Calculated properties

crystal  space group  functional  result
Cr2NiIn  P21/m  r2SCAN meta-GGA  largest local moment 2.72 μB; saturation magnetization 0.00 T; absolute DOS spin polarization at E<sub>F</sub> 0.00 %
monoclinic calcium cobalt iron oxide Ca<sub>3</sub>Co<sub>3</sub>Fe<sub>2</sub>O<sub>12</sub>  Pm  r²SCAN+U  largest local moment 3.32 μB; saturation magnetization 0.74 T; absolute DOS spin polarization at E<sub>F</sub> 91 %; magnetic energy difference ΔE = E<sub>other</sub> − E<sub>FM</sub> (lowest-energy other order) 7 meV per magnetic atom
orthorhombic lithium copper oxide Li<sub>5</sub>CuO<sub>3</sub>  Cccm  r2SCAN meta-GGA  ρ 3.07 g/cm3; energy above the convex hull of competing phases 27 meV/atom; energy of cohesion 3.98 eV atom⁻¹
orthorhombic intermetallic CoNi<sub>2</sub>In<sub>5</sub>  C222  r2SCAN meta-GGA  modulus of rigidity 33 GPa; Young's modulus of elasticity 90 GPa